crystal & system & theory & remark & d(C–Mg) of the new bond in the product [Å] \\
\hline
MgF2(110) & ligand transfer F* + AlCl(CH3)2 → CH3* + AlFCl(CH3), which hands CH3 to a top Mg atom (originally bonded to 5 F), 1.58 nm² cell & r2SCAN+rVV10 & the product has a lower form & 2.25 \\